Calculated properties

ωB97X-D3(BJ) gives the gas-phase reaction TiCl4 + cyclo[CH2SiH2CH2SiH2] → Ti(CH2SiH2CH2SiH2Cl)Cl3 (second reactant: a molecular model of a carbosilane ring of two Si; surface modeled: a low-k organosilicate) a Hirshfeld charge of the titanium atom in the product of 0.44 e and a net atomic charge on the product's reaction-site Si from Hirshfeld population analysis of 0.34 e.
ωB97X-D3(BJ) predicts that the gas-phase insertion Ti(N(CH3)2)2Cl2 + SiH2 → Ti(N(CH3)2)2(SiH2Cl)Cl has a Hirshfeld charge of the titanium atom in the product of 0.38 e and a Hirshfeld charge of the silicon atom in the product of 0.15 e.